[ωB97M-V//ωB97X-D3(BJ)] gas-phase dissociative electron attachment e⁻ + Ti(CH2SiMe3)Cl3 → Ti(CH2SiMe3)Cl2 + Cl⁻ (remark: not checked against measurements): E_th (thermochemical, 0 K) = 0.47 eV
[ωB97M-V//ωB97X-D3(BJ)] electron-induced heterolytic cleavage of gas-phase Ba(OH) into the Ba cation and the OH anion (remark: not checked against measurements): E_th (thermochemical, 0 K) = 7.94 eV
[r²SCAN-D4//ωB97X-D3(BJ)] gas-phase dissociative electron attachment e⁻ + MeCN → CH2CN + H⁻, parent molecule: acetonitrile (remark: not checked against measurements): E_th (thermochemical, 0 K) = 3.11 eV
[B2GP-PLYP-D3(BJ)//ωB97X-D3(BJ)] the gas-phase dissociative electron attachment e⁻ + InH2(NEtMe) → InH2 + NEtMe⁻ (remark: not checked against measurements): E_th (thermochemical, 0 K) = 2.18 eV
[r²SCAN-D4//ωB97X-D3(BJ)] the gas-phase dissociative electron attachment e⁻ + tBu-dad → (CH3)3CNCHCNC(CH3)3 + H⁻, parent molecule: 1,4-di-tert-butyl-1,4-diazabutadiene (remark: not checked against measurements): E_th (thermochemical, 0 K) = 3.03 eV
[B2GP-PLYP-D3(BJ)//ωB97X-D3(BJ)] Mo(CO)2⁻ + PH3⁺ ion-pair channel of gas-phase Mo(CO)2(PH3) under electron impact (remark: not checked against measurements): E_th (thermochemical, 0 K) = 10.52 eV
[CCSD(T)//ωB97X-D3(BJ)] gas-phase dissociative electron attachment e⁻ + AlMe2Br → AlMe2⁻ + Br (remark: not checked against measurements): E_th (thermochemical, 0 K) = 3.58 eV
[PBE0-D3(BJ)//ωB97X-D3(BJ)] gas-phase dissociative ionization e⁻ + Al(NEt2)2 → Al(NEt2) + NEt2⁺ (rearranged) + 2 e⁻ (remark: not checked against measurements): E_th (thermochemical, 0 K) = 7.09 eV
[r²SCAN-D4//ωB97X-D3(BJ)] gas-phase ion-pair process e⁻ + CF3CH2 → CF3⁺ + CH2⁻ + e⁻, parent molecule: 2,2,2-trifluoroethyl radical (remark: not checked against measurements): E_th (thermochemical, 0 K) = 12.95 eV
[r²SCAN-D4//ωB97X-D3(BJ)] dissociative electron attachment to gas-phase FeI(CO) producing FeI⁻ and CO (remark: not checked against measurements): E_th (thermochemical, 0 K) = 0.40 eV
[CCSD(T)//ωB97X-D3(BJ)] dissociation of an isolated MgBr(OH) molecule into Mg(OH) and Br⁻ upon capture of a free electron (remark: not checked against measurements): E_th (thermochemical, 0 K) = 0.92 eV
[CCSD(T)//ωB97X-D3(BJ)] the gas-phase ion-pair formation e⁻ + AsI3 → AsI2⁺ + I⁻ + e⁻ (remark: not checked against measurements): E_th (thermochemical, 0 K) = 6.85 eV
[CCSD(T)//ωB97X-D3(BJ)] gas-phase dissociative electron attachment e⁻ + SiH3Et → SiH3 + C2H5⁻ (remark: not checked against measurements): E_th (thermochemical, 0 K) = 3.79 eV
[ωB97M-V//ωB97X-D3(BJ)] gas-phase electron-impact dissociative ionization BrF3 + e⁻ → F⁺ + BrF2 + 2e⁻ (remark: not checked against measurements): E_th (thermochemical, 0 K) = 19.76 eV
[PBE0-D3(BJ)//ωB97X-D3(BJ)] gas-phase ion-pair formation e⁻ + CuMe2 → CuMe⁺ + CH3⁻ + e⁻ (remark: not checked against measurements): E_th (thermochemical, 0 K) = 9.90 eV
[PBE0-D3(BJ)//ωB97X-D3(BJ)] gas-phase dissociative ionization e⁻ + ZnMe2(NMe3) → ZnMe2 + NMe3⁺ + 2 e⁻ (remark: not checked against measurements): E_th (thermochemical, 0 K) = 7.93 eV
[PBE0-D3(BJ)//ωB97X-D3(BJ)] the gas-phase dissociative ionization e⁻ + NbOBr → NbBr + O⁺ + 2 e⁻ (remark: not checked against measurements): E_th (thermochemical, 0 K) = 21.11 eV
[B2GP-PLYP-D3(BJ)//ωB97X-D3(BJ)] MoF2⁺ + NH2 + 2e⁻ channel in electron ionization of gas-phase MoF2(NH2) (remark: not checked against measurements): E_th (thermochemical, 0 K) = 12.53 eV
[PBE0-D3(BJ)//ωB97X-D3(BJ)] gas-phase ion-pair formation e⁻ + AlH2(OtBu) → AlH2⁻ + OtBu⁺ (rearranged) + e⁻ (remark: not checked against measurements): E_th (thermochemical, 0 K) = 9.65 eV
[CCSD(T)//ωB97X-D3(BJ)] the gas-phase dissociative electron attachment e⁻ + disilazane → SiH3NHSiH2 + H⁻ (remark: not checked against measurements): E_th (thermochemical, 0 K) = 3.16 eV
[PBE0-D3(BJ)//ωB97X-D3(BJ)] dissociation of an isolated PH2I molecule into PH2 and I⁻ upon capture of a free electron (remark: not checked against measurements): E_th (thermochemical, 0 K) = -0.79 eV
[PBE0-D3(BJ)//ωB97X-D3(BJ)] gas-phase dissociative ionization e⁻ + AsCl2(OtBu) → AsCl(OtBu) + Cl⁺ + 2 e⁻ (remark: not checked against measurements): E_th (thermochemical, 0 K) = 16.28 eV
[B2GP-PLYP-D3(BJ)//ωB97X-D3(BJ)] the gas-phase dissociative ionization e⁻ + GaCl(OMe) → Ga(OMe)⁺ + Cl + 2 e⁻ (remark: not checked against measurements): E_th (thermochemical, 0 K) = 11.18 eV
[ωB97M-V//ωB97X-D3(BJ)] gas-phase dissociative electron attachment e⁻ + YCl2(OEt) → YCl2⁻ + OEt (remark: not checked against measurements; a structure keeps a stray imaginary mode): E_th (thermochemical, 0 K) = 3.45 eV